DFT results

Task: estimate the harmonic transition-state theory on r2SCAN+rVV10//rev-vdW-DF2 result for the reaction Ni(CH2CHCH2)(Cp)* → Ni(CH2CHCH)(Cp)* + H* on Ni-terminated δ-Ni2Si(100) (axes b < a < c) (remark: the same calculation in rev-vdW-DF2 missed its lab check on barriers; an adsorbate's ring lies on the surface, and has nearly left its metal).
Answer: log10 of the forward rate constant in s⁻¹ (200 °C) 9.6, log10 of the forward rate constant in s⁻¹ (300 °C) 10.1, log10 of the forward rate constant in s⁻¹ (400 °C) 10.5 and log10 of the backward rate constant in s⁻¹ (300 °C, per site at unit coverages) 10.1

Task: estimate the harmonic transition-state theory on RPBE//rev-vdW-DF2 result for the reaction Ir(CH2CHCHCH2)(Cp)* + H* → Ir(CH2CHCHCH2)* + CpH* on Ir(211) precovered with 5.5 H per nm² (1.82 nm² of surface per periodic cell) (remark: the barrier may be far too high, as the path may not begin at the reactant's lowest pose; the barrier may be too low, as DFT didn't follow the whole path; a lower path may have been missed; DFT didn't follow the whole path; the saddle is mainly another motion than the bond's breaking; may be too fast, as any rise to the separated fragments isn't counted).
Answer: log10 of the forward rate constant in s⁻¹ (200 °C, per site at unit coverages) -12.0, log10 of the forward rate constant in s⁻¹ (300 °C, per site at unit coverages) -7.7 and log10 of the forward rate constant in s⁻¹ (400 °C, per site at unit coverages) -4.7

Task: estimate the harmonic transition-state theory on r2SCAN+rVV10//rev-vdW-DF2 result for surface reaction SiH<sub>3</sub>CH<sub>3</sub>* → CH<sub>3</sub>* + SiH<sub>3</sub>* over Si-terminated tetragonal MoSi<sub>2</sub>(112) pre-covered by 9.7 adsorbed CO per square nanometre (1.24 nm² of surface per periodic cell) (remark: the same calculation in rev-vdW-DF2 missed its lab check on clean surfaces' barriers; the surface itself rearranges; the layer rearranges into a lower form than its reference; an adsorbed state may be short-lived; the layer has a lower arrangement that the search missed; the barrier may be too high, as the path starts above the reactants' lowest state; counts from the reactant's rearranged layer; the top may be too high, as its layer is in a higher form than the reactant's; may include a further rebuilding of the surface; only an estimate, as no saddle converged).
Answer: log10 of the forward rate constant in s⁻¹ (200 °C) -20.3, log10 of the forward rate constant in s⁻¹ (300 °C) -14.7 and log10 of the forward rate constant in s⁻¹ (400 °C) -10.8

Q: What does harmonic transition-state theory on rev-vdW-DF2 give for the reaction Zr(CH3O)(MeCp)2(CH3)* → Zr(CH3O)(MeCp)(CH3)* + (MeCp)* on Al-terminated D023-ZrAl3(110) (remark: this method missed its lab check on barriers; the saddle is mainly another motion than the bond's breaking)?
A: The log10 of the forward rate constant in s⁻¹ (200 °C) is 4.4, the log10 of the forward rate constant in s⁻¹ (300 °C) is 6.0, the log10 of the forward rate constant in s⁻¹ (400 °C) is 7.1, the log10 of the backward rate constant in s⁻¹ (300 °C, per site at unit coverages) is -1.8 and the log10 of the reaction probability per collision from the gas (300 °C) is -3.2.

Q: What does harmonic transition-state theory on optB88-vdW//rev-vdW-DF2 give for the reaction RhCp(CO)2* → Rh(CO)2* + (Cp)* on Rh(211) precovered with 7.9 NH per nm² (1.78 nm² of surface per periodic cell) (remark: the same calculation in rev-vdW-DF2 missed its lab check on clean surfaces' barriers; an adsorbate's ring lies on the surface, and has nearly left its metal; may be too fast, as any rise to the separated fragments isn't counted)?
A: The log10 of the forward rate constant in s⁻¹ (200 °C) is 3.2, the log10 of the forward rate constant in s⁻¹ (300 °C) is 4.9 and the log10 of the forward rate constant in s⁻¹ (400 °C) is 6.1.

Q: What does harmonic transition-state theory on optB88-vdW//rev-vdW-DF2 give for the reaction Ru(acac)2(CO)2* → Ru(acac)2(CO)* + CO* on Ru/Si-terminated CsCl-type RuSi(110) (acac: acetylacetonate) (remark: the same calculation in rev-vdW-DF2 missed its lab check on barriers)?
A: The log10 of the forward rate constant in s⁻¹ (200 °C) is 9.9, the log10 of the forward rate constant in s⁻¹ (300 °C) is 10.6 and the log10 of the forward rate constant in s⁻¹ (400 °C) is 11.1.

Q: What does harmonic transition-state theory on RPBE//rev-vdW-DF2 give for I loss from SiH<sub>2</sub>I<sub>2</sub>* to give SiH<sub>2</sub>I* and I* on the Si-terminated (10-12) facet of NbSi<sub>2</sub> already carrying 13.7 Si adatoms per nm² (1.53 nm² of surface per periodic cell) (remark: the layer has a lower arrangement that the search missed; the reactant is unbound in this method, so this means little)?
A: The log10 of the forward rate constant in s⁻¹ (200 °C) is 7.9, the log10 of the forward rate constant in s⁻¹ (300 °C) is 8.7 and the log10 of the forward rate constant in s⁻¹ (400 °C) is 9.2.

Task: estimate the harmonic transition-state theory on r2SCAN+rVV10//rev-vdW-DF2 result for the elementary step CH<sub>3</sub>N(CH<sub>3</sub>)NH* + * → CH<sub>3</sub>N(CH<sub>2</sub>)NH* + H* on Pt(111) (remark: the same calculation in rev-vdW-DF2 missed its lab check on barriers; the barrier may be too low, as DFT didn't follow the whole path).
Answer: log10 of the forward rate constant in s⁻¹ (200 °C) 3.5, log10 of the forward rate constant in s⁻¹ (300 °C) 5.5, log10 of the forward rate constant in s⁻¹ (400 °C) 6.9 and log10 of the backward rate constant in s⁻¹ (300 °C, per site at unit coverages) 3.5

Q: What does harmonic transition-state theory on optB88-vdW//rev-vdW-DF2 give for H abstraction from HCOOH* forming HCOO* and H* on Ru(0001) functionalized with 2.5 acac per nm² (1.59 nm² cell, acac: acetylacetonate) (remark: the same calculation in rev-vdW-DF2 missed its lab check on clean surfaces' barriers)?
A: The log10 of the forward rate constant in s⁻¹ (200 °C) is 12.3, the log10 of the forward rate constant in s⁻¹ (300 °C) is 12.7, the log10 of the forward rate constant in s⁻¹ (400 °C) is 12.9 and the log10 of the backward rate constant in s⁻¹ (300 °C, per site at unit coverages) is -0.6.

Q: What does harmonic transition-state theory on rev-vdW-DF2 give for bond scission in SiI<sub>2</sub>N(C(CH<sub>3</sub>)(NCH(CH<sub>3</sub>)<sub>2</sub>))(CH(CH<sub>3</sub>)<sub>2</sub>)* giving iPr-amd* + SiI<sub>2</sub>* on CoSi<sub>2</sub>(110) with mixed Co/Si termination (iPr-amd: N,N'-diisopropylacetamidinate) (remark: this method missed its lab check on barriers; further bonds break past the saddle)?
A: The log10 of the forward rate constant in s⁻¹ (200 °C) is 5.2, the log10 of the forward rate constant in s⁻¹ (300 °C) is 6.5 and the log10 of the forward rate constant in s⁻¹ (400 °C) is 7.3.

Task: estimate the harmonic transition-state theory on RPBE//rev-vdW-DF2 result for Si<sub>2</sub>Cl<sub>6</sub>(ads) → 2 SiCl<sub>3</sub>(ads) on TaSi<sub>2</sub>(10-12) (Si-terminated) with a preadsorbed F coverage of 15.7 nm⁻² (1.53 nm² of surface per periodic cell) (remark: the surface itself rearranges; the layer rearranges into a lower form than its reference; the layer has a lower arrangement that the search missed; the barrier may be far too high, as the path may not begin at the reactant's lowest pose; counts from the reactant's rearranged layer; the top may be too high, as its layer is in a higher form than the reactant's; the search may have missed a lower arrangement of the layer; may include a further rebuilding of the surface; may be too fast, as any rise to the separated fragments isn't counted; further bonds break past the saddle; the reactant is unbound in this method, so this means little).
Answer: log10 of the forward rate constant in s⁻¹ (200 °C) -44.8, log10 of the forward rate constant in s⁻¹ (300 °C) -34.8 and log10 of the forward rate constant in s⁻¹ (400 °C) -27.8

Task: estimate the harmonic transition-state theory on r2SCAN+rVV10//rev-vdW-DF2 result for HCOOH* dissociation into HCO* and OH* on O-precovered Mo(110) (10.7 O/nm²) (1.12 nm² of surface per periodic cell) (remark: the same calculation in rev-vdW-DF2 missed its lab check on clean surfaces' barriers; the layer rearranges into a lower form than its reference; the layer has a lower arrangement that the search missed; the barrier may be far too high, as the path may not begin at the reactant's lowest pose; counts from the reactant's rearranged layer; the top may be too high, as its layer is in a higher form than the reactant's).
Answer: log10 of the forward rate constant in s⁻¹ (200 °C) 7.7, log10 of the forward rate constant in s⁻¹ (300 °C) 8.6 and log10 of the forward rate constant in s⁻¹ (400 °C) 9.2